## Sc2GeN (P6_3/mmc, No. 194)
DFT-LDA results
calculated VBM–CBM gap: 0.0 eV

## chalcopyrite CuGaTe2 (I-42d, No. 122), uniaxial strain ∥ [110]: +1.5%
HSE06 hybrid DFT results
remark: without LO-TO splitting
highest optical phonon frequency at Γ: 208 1/cm

## In2Ga2BSb5 (I-4m2, No. 119)
r2SCAN meta-GGA results
crystallographic density Dx: 5.677 g/cc
average nearest-neighbour interatomic distance: 2.616 Å
unit-cell edge length a: 4.298 Å
length of lattice vector c: 31.31 Å
average distance from the Sb site to its first coordination shell: 2.633 Å

## CdInGaSe2Te2 (C2, No. 5), at 1 GPa
r2SCAN meta-GGA results
longest Ga–X distance (X = first-shell neighbor): 2.611 Å
volume change: -2.995 %